At the optB88-vdW//rev-vdW-DF2 level, cyclo[CCHCHCHCHCH]* + O* → cyclo[CCCHCHCHCH]* + OH* on Ru(101̄1) (remark: the same calculation in rev-vdW-DF2 missed its lab check) shows an activation barrier from the separately adsorbed reactants of 1.58 eV.